Computed values

## GeInSi in P-3
DFT (r2SCAN) results
computed band gap: 0.00 eV

## Cu3Te4Zn(110) in I-42m
r2SCAN+rVV10 results
surface energy per unit area: 0.46 J m⁻²

## Cr2WO7 in Cm
DFT (r2SCAN) results
remark: the magnetic order is undecided
largest local moment: 1.76 Bohr magnetons
magnetic polarization J: 0.36 T
Fermi-level spin polarization magnitude: 91 %
energy by which FM order is favored over the best competing order: 3 meV per magnetic atom

## Al3Pt2Si in Cmc2_1
DFT (r2SCAN) results
bulk modulus K: 155 GPa